O interstitial near the amorphous ZrO₂/amorphous Al₂O₃ interface, 4.4 Å deep in a-ZrO₂ from interface 2, 2 O + 1 Zr bonded in charge state +2, 3 Zr bonded in charge state -2 / r²SCAN (remark: one site in one model; shallow levels aren't counted; includes a wider rearrangement of the stack; the defect moves or rebonds away from this site; its depth differs with its charge) / thermodynamically stable charge state with EF at the valence band maximum of amorphous ZrO₂: 1 e / stable charge state at the CBM of amorphous ZrO₂: -2 e